First-principles data

## AgYBaSe3 [Cmcm]
HSEsol results
calculated direct gap E_g^dir: 2.28 eV
calculated electronic band gap E_g with SOC included: 1.84 eV
calculated density: 6.05 g/cm^3
ΔE vs. competing phases: -29 meV atom⁻¹

## ZnTe
DFT-HSE06 results
calculated direct gap E_g^dir: 2.30 eV
calculated electronic band gap E_g with SOC included: 1.99 eV
experimental value: band gap 2.26 eV (298 K)

## InSbTe3 [R3m]
HSEsol results
calculated direct gap E_g^dir: 1.24 eV
calculated electronic band gap E_g with SOC included: 0.56 eV
calculated density: 6.01 g/cm^3
ΔE vs. competing phases: 43 meV atom⁻¹

## Cu2ZnSnTe3Se [Cm]
DFT-HSE06 results
calculated direct gap E_g^dir: 0.51 eV